Relaxed structures from a DFT study of interstitial H near the interface of Hf0.5Zr0.5O2/SiO2 on Si(001)

They can include metastable forms and reference structures, such as a clean host or a free molecule. Learned potentials proposed many of the starting structures, and made any amorphous part.

A periodic cell (H9Hf34O260Si244Zr32, charge -1), relaxed in HSE06:
579
Lattice="10.8885 10.8885 0 -10.8885 10.8885 0 1.0861 -0.355 38.0228" pbc="T T T"
O -2.563 8.11 0.226
O -8.031 13.61 0.177
O 2.859 13.609 0.17
O -2.563 18.999 0.227
Si -1.418 9.261 0.268
Si -6.853 14.732 0.3
Si 4.035 14.734 0.295
Si -1.419 20.15 0.268
Si 1.599 1.721 0.431
Si 2.015 7.051 0.376
Si -6.776 9.388 0.446
Si 4.114 9.39 0.447
Si 1.6 12.61 0.424
Si 2.013 17.938 0.376
Si -3.678 6.966 0.506
Si -3.679 17.856 0.506
Si -1.706 3.57 0.633
Si -3.379 12.679 0.583
Si 7.51 12.681 0.585
Si -1.707 14.458 0.63
Si 0.25 8.143 1.554
Si -8.055 10.94 1.641
Si 2.833 10.942 1.639
Si 0.25 19.032 1.554
Si 3.029 5.457 1.727
Si -2.401 10.899 1.722
Si 8.487 10.9 1.724
Si -5.212 13.664 1.674
Si 5.676 13.666 1.672
Si 3.029 16.346 1.725
Si -2.574 5.382 1.818
Si -5.247 8.186 1.76
Si 5.642 8.187 1.762
Si -2.574 16.27 1.816
Si 0.105 2.756 1.87
Si 0.106 13.645 1.863
Si -1.096 6.793 3.009
Si -9.359 9.53 3.013
Si 1.53 9.531 3.01
Si -6.613 12.265 2.996
Si 4.275 12.268 2.995
Si -1.096 17.681 3.008
Si 1.563 4.156 3.081
Si -6.546 6.797 3.137
Si 4.343 6.798 3.138
Si -3.849 9.568 3.059
Si 7.039 9.569 3.06
Si 1.563 15.044 3.076
Si -1.105 1.289 3.206
Si -3.963 4.106 3.173
Si -1.102 12.177 3.2
Si -3.961 14.993 3.172
Si -7.974 8.187 4.399
Si -2.479 8.163 4.384
Si 2.914 8.19 4.399
Si -5.254 10.912 4.398
Si 5.634 10.915 4.398
Si -7.957 13.627 4.394
Si -2.535 13.593 4.448
Si 2.93 13.629 4.391
Si -2.478 19.052 4.383
Si -2.54 2.707 4.452
Si -5.246 5.466 4.55
Si 0.216 5.487 4.456
Si -10.631 10.833 4.51
Si 0.258 10.835 4.506
Si -5.244 16.354 4.548
Si 0.217 16.374 4.451
Si -1.157 4.091 5.789
Si 4.255 4.081 5.819
Si -3.831 6.835 5.817
Si 1.569 6.846 5.795
Si -6.601 9.541 5.775
Si -1.15 9.498 5.809
Si 4.287 9.544 5.774
Si -3.902 12.25 5.794
Si -9.281 12.258 5.802
Si 1.606 12.261 5.799
Si 6.98 12.252 5.798
Si -1.153 14.978 5.784
Si 4.251 14.971 5.819
Si -3.829 17.723 5.815
Si 1.57 17.73 5.794
Si -1.15 20.383 5.811
Si 0.214 2.728 7.147
Si 2.912 5.474 7.15
Si 5.664 8.193 7.149
Si -2.523 10.885 7.131
Si 8.365 10.886 7.129
Si 0.215 13.616 7.147
Si -2.499 5.45 7.182
Si -5.226 8.191 7.155
Si 0.208 8.162 7.181
Si -7.933 10.905 7.175
Si 2.952 10.909 7.174
Si -5.244 13.618 7.154
Si 5.633 13.619 7.158
Si -2.493 16.336 7.176
Si 2.909 16.36 7.155
Si 0.209 19.043 7.181
Si -1.171 1.361 8.492
Si -3.894 4.084 8.516
Si 1.56 4.119 8.504
Si -6.594 6.81 8.511
Si 4.298 6.813 8.504
Si -9.316 9.527 8.514
Si -3.86 9.547 8.521
Si 1.571 9.536 8.515
Si 7.027 9.549 8.517
Si -6.568 12.268 8.536
Si -1.172 12.252 8.492
Si 4.305 12.273 8.545
Si -3.883 14.972 8.515
Si 1.559 15.003 8.511
Si -1.147 6.814 8.553
Si -1.142 17.691 8.553
Si 2.959 2.789 9.844
Si 0.168 10.873 9.849
Si 11.059 10.865 9.846
Si -5.248 5.444 9.887
Si 0.209 5.45 9.899
Si 5.653 5.451 9.876
Si -7.937 8.181 9.881
Si -2.524 8.179 9.905
Si 2.956 8.188 9.871
Si 8.368 8.177 9.89
Si -5.189 10.917 9.89
Si 5.693 10.919 9.883
Si -2.535 13.6 9.877
Si 8.347 13.598 9.87
Si 2.941 13.673 9.87
Si 0.208 16.327 9.911
Si 1.571 1.382 11.077
Si 1.543 12.274 11.112
Si -1.207 4.094 11.208
Si -3.904 6.811 11.244
Si 1.585 6.833 11.229
Si 6.992 6.821 11.237
Si -6.532 9.54 11.215
Si 4.357 9.542 11.213
Si -1.2 14.97 11.232
Si 1.586 17.705 11.241
Si 4.317 4.111 11.283
Si -1.185 9.55 11.289
Si 9.708 9.53 11.283
Si -3.858 12.256 11.312
Si 7.025 12.25 11.304
Si 4.306 14.994 11.305
Si 0.185 2.667 12.426
Si -7.915 10.986 12.418
Si 2.965 10.976 12.42
Si 0.158 13.539 12.498
Si -2.556 5.456 12.605
Si 2.967 5.529 12.612
Si -5.212 8.182 12.649
Si 0.221 8.184 12.595
Si 5.693 8.196 12.646
Si -2.553 16.356 12.598
Si 2.947 16.399 12.648
Si 0.22 19.052 12.604
Si 8.331 10.847 12.707
Si -2.552 10.868 12.731
Si -5.212 13.633 12.679
Si 5.678 13.618 12.685
Si 1.528 4.06 13.71
Si -9.215 9.608 13.749
Si 1.657 9.625 13.768
Si 1.52 14.923 13.772
Si -1.161 6.828 13.942
Si 4.278 12.198 13.947
Si 9.803 12.214 13.902
Si 4.25 6.945 14.046
Si -6.61 12.222 13.952
Si -1.136 12.232 14.017
Si -1.147 17.682 13.962
Si -6.641 6.928 14.07
Si -3.891 15.035 14.052
Si 7.012 14.997 14.071
Si -3.891 9.49 14.157
Si 7.022 9.477 14.181
Si 2.617 2.548 15.083
Si 0.039 5.189 15.076
Si 2.646 13.408 15.121
Si 0.016 16.034 15.142
Si 0.568 0.2 15.154
Si -2.137 2.938 15.199
Si -7.606 8.793 15.231
Si 3.27 8.781 15.23
Si -5.79 10.415 15.243
Si 5.101 10.398 15.246
Si 0.563 11.092 15.207
Si -5.032 5.783 15.338
Si 5.837 5.805 15.334
Si -2.235 13.873 15.288
Si 8.271 7.832 15.502
Si -2.646 7.872 15.473
O 1.565 1.412 15.594
O 1.575 12.293 15.644
O -1.05 4.085 15.664
O -3.813 6.779 15.756
O 7.062 6.782 15.783
O -1.09 14.958 15.752
H 0.821 5.817 16.161
H 0.834 16.665 16.193
O 2.984 3.378 16.427
O 8.306 12.987 16.532
O 3.134 14.197 16.452
O 0.333 10.251 16.594
H -5.506 10.832 16.644
H 5.375 10.832 16.646
O -2.911 13.148 16.583
O 0.324 21.171 16.558
O 5.08 5.493 16.736
O 2.488 8.634 16.693
O 2.498 19.58 16.695
O 5.143 16.356 16.769
O -1.992 8.15 16.959
O -1.92 18.938 16.976
Si 1.315 20.326 17.546
Si 1.298 9.354 17.561
O -5.16 14.065 17.687
O 6.601 14.467 17.697
Si 2.462 3.473 17.958
O 0.93 3.995 18.013
O -0.939 5.949 17.979
Si -3.633 13.573 17.982
Si 7.903 13.568 17.99
Si 2.78 14.277 18.032
Si 5.077 4.604 18.077
Si 5.475 15.532 18.111
O -0.639 16.853 18.054
Si -1.131 7.543 18.208
O 0.327 8.246 18.23
Si -1.015 18.416 18.238
O 1.455 15.164 18.277
O 0.364 19.258 18.282
O -1.691 3.48 18.547
O 2.645 2.033 18.637
Si -0.463 4.545 18.649
O 3.553 4.479 18.626
O 2.683 12.78 18.593
H -2.882 14.666 18.574
O 2.012 10.242 18.705
O -8.857 10.371 18.651
O 4.091 14.955 18.696
O -3.774 12.308 18.953
O 7.392 12.43 18.991
Si 0.138 15.768 19.025
O 6.004 5.294 19.212
O -4.755 5.517 19.296
Si 2.091 11.63 19.549
Si -8.808 11.724 19.544
O -1.897 7.769 19.643
O -0.868 14.639 19.585
O -1.829 18.625 19.651
O 0.562 1.276 19.917
O 0.592 12.095 19.921
O -4.227 10.023 20.037
O 6.66 10.101 20.01
O -0.183 4.811 20.206
O -1.82 11.3 20.344
Si -3.442 11.443 20.261
Si 7.511 11.468 20.28
O 9.113 11.21 20.441
O 0.406 16.508 20.434
Si -4.522 16.07 20.785
Si -4.464 5.2 20.856
O -7.942 11.533 20.884
O 2.971 11.475 20.887
Si -0.54 11.987 21.035
Si -0.507 1.062 21.081
O -3.036 4.561 21.205
Si -1.683 8.018 21.239
Si -1.631 18.877 21.245
Hf 5.997 8.805 21.329
O -3.052 15.637 21.261
O 6.24 6.695 21.381
Hf -4.89 8.795 21.387
O -4.514 6.682 21.523
O -0.494 8.972 21.546
O -5.617 15.054 21.458
O 5.298 15.083 21.466
Zr -0.963 15.44 21.475
O -0.518 19.909 21.604
O 3.27 5.797 21.716
O -3.854 12.087 21.674
O 7.069 12.126 21.675
O 3.273 16.676 21.717
O -0.84 2.453 21.915
Zr -1.122 4.508 21.859
O -6.754 8.258 21.926
O -0.808 13.356 21.925
O 4.128 8.292 21.952
O 7.862 8.502 22.007
O -1.537 6.623 22.108
O -3.008 8.584 22.089
O -1.451 17.505 22.144
O 2.853 3.183 22.213
Si 3.895 4.399 22.239
O 1.544 7.716 22.201
O 2.882 14.059 22.184
Si 3.91 15.284 22.232
O 1.554 18.623 22.216
O 0.024 11.177 22.34
O 0.133 0.322 22.375
Si 3.012 7.219 22.422
Si 3.013 18.097 22.419
O -5.494 10.283 22.638
O 5.428 10.285 22.616
Hf 3.157 11.949 22.798
Hf -7.738 11.964 22.803
Zr 0.674 9.275 23.136
O 0.387 15.637 23.133
O 0.421 4.825 23.201
Zr -3.294 17.417 23.227
Zr 0.691 20.156 23.155
O -8.3 10.013 23.315
O 2.566 10 23.308
Zr -3.286 6.654 23.375
Hf -4.316 11.75 23.58
Hf 6.585 11.762 23.57
O -6.002 12.843 23.629
O 4.902 12.847 23.604
O 1.584 12.718 23.706
O 1.601 1.848 23.77
O -4.455 15.879 23.843
O 3.84 4.625 23.896
O -4.413 5.04 23.88
Hf -0.474 12.495 23.917
O 3.855 15.5 23.887
Hf -0.444 1.583 23.985
O -2.015 4.9 23.988
O 5.883 7.594 24.009
O -2.506 12.857 24.03
O 8.416 12.891 24.038
O -2.054 15.758 24.026
O 3.337 7.229 24.092
O -5.015 7.628 24.07
Zr 4.451 9.201 24.14
O 3.34 18.114 24.091
Hf 1.864 3.851 24.236
Zr -6.465 9.223 24.184
Hf 1.837 14.731 24.174
O 0.578 7.861 24.709
Zr -0.477 16.928 24.659
O -2.221 18.304 24.743
O 0.559 18.767 24.706
Zr -0.451 6.055 24.796
O -2.167 7.467 24.846
O -0.252 10.682 24.77
O 10.64 10.673 24.795
O -4.65 10.159 24.947
O 6.238 10.169 24.931
Hf 5.057 5.954 25.02
Zr -3.364 14.525 25.036
Hf 5.032 16.836 25.032
O -7.167 11.225 25.142
O 3.714 11.242 25.104
Zr 7.513 14.526 25.066
O 0.119 3.091 25.316
O 0.125 13.96 25.286
O 1.371 16.393 25.424
O 1.39 5.506 25.514
O -4.319 12.568 25.59
O 6.576 12.593 25.563
Zr -6.337 13.109 25.791
Zr 4.533 13.112 25.753
O 2.704 13.917 25.923
O 2.71 3.028 25.961
O -5.294 14.932 25.982
O 5.587 14.934 25.984
Hf 2.114 18.212 26.043
Hf 2.16 7.346 26.051
O -7.204 8.773 26.084
O 3.714 8.793 26.062
O -4.199 6.301 26.38
O 6.688 6.299 26.362
O 8.623 9.759 26.537
O 3.769 6.064 26.556
O -2.253 9.77 26.584
O -1.077 16.938 26.589
O 3.737 16.941 26.555
O -1.101 6.014 26.669
Hf 8.317 7.574 26.746
Hf -2.588 7.601 26.849
Hf 10.528 10.444 26.834
Hf -0.341 10.475 26.802
Zr 6.835 10.647 26.796
Zr -4.045 10.662 26.807
O 1.464 0.79 26.933
O 1.273 9.141 26.919
Zr 3.034 10.491 26.948
O 1.474 11.688 26.919
O 1.272 20.029 26.932
O -2.905 3.765 26.968
Zr -7.863 10.481 26.97
O -2.903 14.649 26.959
O -0.95 1.475 27.121
O -0.941 12.381 27.121
Hf 0.93 2.727 27.216
Hf 0.93 13.626 27.174
O -6.181 11.795 27.416
O 4.703 11.806 27.389
O -4.355 8.823 27.632
O 6.518 8.83 27.614
Zr -4.398 4.942 27.942
Zr -4.385 15.822 27.921
O 1.913 6.904 28.102
O -0.931 7.923 28.115
O 1.847 17.748 28.086
O -0.916 18.847 28.054
O -3.609 12.047 28.241
O 7.27 12.039 28.229
O -0.491 14.838 28.234
O -0.504 3.93 28.269
O 2.24 3.787 28.392
Hf -2.009 13.426 28.444
Hf 8.869 13.406 28.447
O 2.25 14.659 28.373
Zr 3.36 5.495 28.542
O -5.975 14.556 28.5
O 4.909 14.569 28.517
Zr 3.34 16.376 28.54
O -2.872 6.182 28.608
O -2.841 17.068 28.554
Hf -0.908 16.792 28.741
Hf -0.937 5.875 28.821
O -5.7 6.422 28.904
O 5.213 6.417 28.905
O 2.776 9.719 28.934
O -0.265 10.344 28.913
O 10.612 10.35 28.933
Zr 0.82 8.53 29.035
O -8.114 9.7 28.954
Zr 0.814 19.422 29.04
Zr -5.278 12.788 29.262
Zr 5.602 12.783 29.254
O 0.922 1.879 29.444
Hf 5.785 8.345 29.442
O 0.908 12.773 29.442
Hf -5.113 8.345 29.457
O -3.596 14.368 29.475
O 7.292 14.36 29.476
O -5.485 10.469 29.709
O 5.404 10.48 29.698
O -7.148 12.399 29.972
O 3.736 12.402 29.96
O 0.186 6.943 30.19
O 0.152 17.852 30.176
Hf 2.367 2.977 30.275
O -1.641 12.764 30.33
O 9.251 12.77 30.337
Hf 2.355 13.862 30.265
O 2.92 5.106 30.441
O 2.881 15.999 30.433
O -3.512 8.22 30.461
O 7.382 8.221 30.455
Hf -7.277 10.369 30.59
Hf 3.609 10.37 30.576
Zr -0.01 11.386 30.635
Zr 10.886 11.389 30.655
O -1.34 4.665 30.836
O -1.337 15.531 30.827
O -6.461 8.486 30.982
O 4.431 8.49 30.966
O 0.904 9.368 30.953
O 0.898 20.261 30.964
O -5.04 13.405 31.332
O 5.851 13.396 31.328
Zr -2.963 14.149 31.47
Zr 7.919 14.143 31.473
O 1.972 0.861 31.688
O 1.067 3.704 31.724
O 1.972 11.746 31.675
O 1.069 14.578 31.736
Si -0.298 4.51 32.047
Si -3.164 8.431 32.019
Si 7.719 8.432 32.015
Si -0.299 15.387 32.038
O 3.509 3.388 32.148
O 3.518 14.286 32.13
O -3.799 4.951 32.178
Hf 0.284 7.874 32.207
O -3.795 15.843 32.178
Hf 0.274 18.759 32.207
O 2.413 7.227 32.333
O -1.703 7.876 32.273
O 2.407 18.112 32.336
O -1.711 18.766 32.284
O -3.408 9.977 32.396
O 7.476 9.98 32.391
O -0.997 11.014 32.363
O 9.888 11.018 32.373
Zr 2.525 5.198 32.537
Zr 2.517 16.082 32.536
Si -6.053 13.5 32.602
Si 4.834 13.501 32.595
O 0.354 5.827 32.699
O -3.063 12.62 32.716
O 7.822 12.62 32.723
O 0.351 16.711 32.681
O -7.655 9.854 32.778
O 3.235 9.855 32.77
O -4.355 7.617 32.859
O 6.524 7.62 32.852
O 4.757 5.976 33.042
Hf -6.817 7.967 33.03
Hf 4.079 7.972 33.02
Si -2.465 11.159 33.007
Si 8.417 11.157 33.012
O -6.619 12.025 32.995
O 4.263 12.029 32.989
O 4.759 16.866 33.047
Si -8.125 11.375 33.075
Si 2.759 11.375 33.065
O -1.079 3.603 33.177
Si -4.485 5.968 33.191
Si 6.401 5.97 33.188
O -1.082 14.492 33.178
O -5.457 14.216 33.943
O 5.43 14.215 33.938
O 0.31 8.716 34.013
O 0.307 19.6 34.012
O 1.942 0.789 34.4
O 1.938 11.68 34.389
O 2.458 5.242 34.499
O 2.448 16.129 34.498
O -3.677 5.855 34.605
O -2.618 10.976 34.632
O 8.261 10.971 34.635
O -3.683 16.751 34.605
Si -0.877 3.445 34.828
Si -0.879 14.336 34.827
O 3.44 7.655 34.892
O 3.43 18.54 34.899
O 0.643 2.887 35.191
O 0.64 13.777 35.191
O -1.605 7.463 35.347
O -1.612 18.356 35.349
O 3.499 2.537 35.441
O -1.239 4.91 35.395
Si -0.115 8.146 35.447
O -2.07 13.403 35.356
O 3.496 13.426 35.435
O 8.822 13.398 35.352
O -1.243 15.803 35.392
Si -0.12 19.035 35.448
Si 1.973 1.948 35.54
Si 2.474 6.496 35.518
Si 1.971 12.836 35.533
Si -5.767 13.69 35.467
Si 5.119 13.692 35.462
Si 2.464 17.38 35.521
Si -2.384 6.064 35.572
Si -3.059 12.148 35.648
Si 7.827 12.147 35.65
O -4.669 12.478 35.61
O 6.218 12.481 35.609
Si -2.388 16.956 35.571
O 0.967 7.009 35.824
O 0.957 17.894 35.828
O -0.075 9.223 36.698
O -5.446 14.685 36.723
O 5.44 14.688 36.717
O -0.077 20.113 36.697
O 1.888 1.252 37.003
O 2.901 5.926 36.983
O 1.89 12.137 36.996
O 2.893 16.81 36.986
O -3.008 6.005 37.072
O -3.011 16.895 37.072
O -2.727 11.693 37.155
O 8.159 11.695 37.157
H -0.139 3.641 37.327
H -5.043 9.61 37.261
H 5.848 9.611 37.262
H -0.143 14.531 37.324
O -6.775 7.906 37.995
O 4.114 7.909 37.998
